DFT (PBE) predicts that PbB2S4 in Cc has a density of 3.97 g/cm3, an energy above the lowest-energy combination of other phases of 13 meV/atom and an atomization energy per atom of 4.42 eV/atom.